DFT results

crystal  functional  result
PbS(100)/Lu2Si2O7(110)  r2SCAN+rVV10 with HSE06 band edges  E_v(PbS) - E_v(Lu2Si2O7) 3.14 eV
Ca2PI(0001)/InAs(111)A  r2SCAN+rVV10 with HSE06 band edges  E_v(Ca2PI) - E_v(InAs) 0.67 eV; E_c(Ca2PI) - E_c(InAs) 2.70 eV